Simulation summary

We ran r2SCAN on HSE06 geometries on vanadium at the gallium position in monoclinic Ga2O3 (charge 0, spin 1, on the Ga site with 6 O at a mean 2.00 Å, about Cs symmetry) and found that its net spin on all the Ga atoms is 0.04 electrons, its net spin on all the O atoms is 0.12 electrons and its net spin on all the V atoms is 1.84 electrons.

We ran RPBE on r2SCAN geometries on K migration by the vacancy mechanism in Mo2C (Pbcn) (on Mo's site, paired with a vacancy of Mo, axes a < c < b) (remark: the same calculation in r2SCAN missed its lab check) and found that its activation energy of diffusion at a fixed vacancy concentration is 2.08 eV.

When iridium at the silicon position (Ir_Si) in alpha-quartz O2Si (P3221) (charge -2, spin 1/2, about C1 symmetry, nucleus: Si with 4 O at 1.58 to 1.65 Å, 2.96 Å from the atom with the most spin) is calculated with DD-PBE0 on HSE06 geometries, the net spin on the atom (in its Voronoi cell) is -0.003 electrons.

We ran RPBE on ordered P-for-Mo substitution (1 per 16 Mo sites) in Mo (Im-3m) (neutral Mo15P supercell, space group Pm-3m, uniaxial tension along [100], transverse stresses relaxed) and found that its true tensile stress (at 12.5% tensile strain) is 21.7 GPa, its true tensile stress (at 13.8% tensile strain) is 21.5 GPa and its true tensile stress (at 15% tensile strain) is 20.5 GPa.

We ran r2SCAN ΔSCF on r2SCAN+rVV10 geometries on a surface Ta atom (bonded to 3 N, and to O of the adsorbate; level with the adsorbate-free surface's top heavy atom; one of 2 alike) beside reacted HCOOH (split into CH2O (on Ta) and O (on Ta)) on bare θ-TaN(0001), ending in Ta (surface coverage 1.12 nm⁻²) (remark: its lab check passed, but had no case like this; the surface is metastable, as it has a lower form; its calibration, in a metal, may not carry over; other products may be lower) and found that its core-level Ta 4f7/2 binding energy (from the Fermi level, calibrated to one measured line) is 22.99 eV.

We ran r2SCAN-D4//ωB97X-D3(BJ) on the gas-phase ligand exchange Ga(C2H5)3 + SiH3N(CH3)2 → Ga(N(CH3)2)(C2H5)2 + SiH3CH2CH3 (remark: not checked against measurements) and found that its activation enthalpy at 298 K (from separated reactants, singlet path) is 43.2 kJ/mol.

We ran r2SCAN molecular dynamics on the recoil ejection of HfCl3 from the surface of amorphous HfO2 with 6.7 OH per nm², then modified (added HCl: 5.0 per nm²) (one trajectory at a recoil energy of 8.154 eV, collective outward-normal kick to HfCl3 including bridging ligands, 4 Hf-O and 1 Cl-Hf surface bonds, Hf 1.85 Å below the highest atom, 1.19 nm² cell, 0 K) (remark: may be off, as the trajectory didn't conserve energy well; a learned potential made the glass) and found that its angle of its flight from the normal (as the HfCl3(OH) comes clear) is 21 degrees, its kinetic energy of its lateral motion (as the HfCl3(OH) comes clear) is 0.06 eV, its kinetic energy of its rotation and vibration (as the HfCl3(OH) comes clear) is 0.85 eV, its kinetic energy of the slab (as the HfCl3(OH) comes clear) is 1.77 eV and its largest displacement in the slab (as the HfCl3(OH) comes clear) is 3.91 Å.

We ran r2SCAN on a Zn atom (neighbours O at 1.89, 1.96, 1.99 and 2.00 Å; nearest metal Zn at 2.92 Å; 2.22 Å from the defect) at an O vacancy (charge +2; the missing O was bonded to 2 In and 2 Zn; nearest metals Zn at 2.2 Å, In at 2.5 Å, In at 2.6 Å, Zn at 2.7 Å and Zn at 3.1 Å) in In-Zn-O in the amorphous phase (In:Zn at. ratio 1:2) (remark: not checked against measurements; a learned potential made the glass; without the cell's charged background, about 0.2 eV higher per unit of positive charge; with the core hole its sign may differ) and found that its initial-state Zn 1s binding-energy shift (relative to its element's mean in the defect-free film) is 0.08 eV and its initial-state Zn 1s binding-energy shift (relative to the same atom without the defect) is 0.64 eV.

We ran PBEsol on r2SCAN geometries on rhenium interstitial in amorphous TaC (initial guess: largest voids, structure relaxed, mean across sites) (remark: the same calculation in r2SCAN missed its lab check; a learned potential made the glass; the glass settled further at some sites; an estimate, as the glass settled further at some sites; other atoms move most in some hops; single hops understate the barrier to diffusion) and found that its solution energy at the easiest hop's saddle (against bulk Re) is 1.24 eV.

We ran PBEsol on the band of the antisymmetric Ge-H stretch of GeH2 bonded to two Ge (mixed with the Ge-H stretch of GeH2 bonded to Ge; one mode per cell) at the reacting site after the step Ge2H6(g) → Ge2H5* + H* (at the two atoms of one dimer (bare Ge and bare Ge)) on silicon (001) (clean, 2x1 reconstruction) (in-plane cell area of 2.4 nm²) (remark: the product may have lower forms) and found that its harmonic wavenumber is 2059 cm-1.

We ran r2SCAN on an O atom (bonded to 4 Zn; 3.73 Å from the defect) at an O vacancy holding two H (charge +2; as one H on metal and a hydroxyl; the missing O was bonded to 1 Ga and 2 Zn; nearest metals Ga at 1.7 Å, Zn at 2.1 Å, Zn at 2.1 Å, Zn at 2.9 Å and Zn at 3.8 Å) in Ga-Zn-O in the amorphous phase (Ga:Zn at. ratio 1:1) (remark: not checked against measurements; a learned potential made the glass; without the cell's charged background, about 0.2 eV higher per unit of positive charge; with the core hole its sign may differ) and found that its initial-state O 1s binding-energy shift (relative to its element's mean in the defect-free film) is -0.03 eV and its initial-state O 1s binding-energy shift (relative to the same atom without the defect) is 0.29 eV.

When a Si atom (bonded to 2 Si at 2.35 to 2.37 Å, 1 Ge at 2.39 Å and 1 Sb at 2.56 Å; bonded to the added Sb; 1.8 Å into the Si0.75Ge0.25 from the Si0.75Ge0.25/SiO2 interface at the channel's upper face) at a Si dangling bond (backed by one Ge, one O and one Si) with Sb in place of the Si (charge 0; 0.3 Å into the Si0.75Ge0.25 from the Si0.75Ge0.25/SiO2 interface at the channel's upper face) in a stack of HfO2/SiO2/strained-Si0.75Ge0.25(001) stack (Si in-plane lattice parameter) is calculated with r2SCAN ΔSCF on HSE06 geometries (remark: atoms' shifts narrowly missed their lab check; one small model of the interface; the alloy is an ordered stand-in; the frozen core made Si's shifts 12% too large in test molecules), the core-level Si 2p binding-energy shift (relative to the mean line inside the Si0.75Ge0.25 without the defect) is -0.10 eV.